crystal  case  method  remark  result
S/Ag(111) with 6.9 S atoms nm⁻² adsorbed on the originally clean surface  reaction H2S(g) → S(surface) + H2(g), 0.86 nm² cell  rev-vdW-DF2//r2SCAN+rVV10  r2SCAN+rVV10 missed its lab check; a rebuilt layer, which a real surface needn't reach  mean reaction energy (from zero up to this coverage) -0.40 eV
hydroxylated monoclinic ZrO2(001), with 7.5 bridging OH per nm², after replacing 3.7 OH per nm² by F  reaction OH(surface) + HF(g) → F(surface) + H2O(g), 1.07 nm² cell  r2SCAN+rVV10  not checked against measurements  mean reaction energy (from zero up to this coverage) -0.48 eV; mean reaction energy (from 1.9 per nm² up to this coverage) -0.47 eV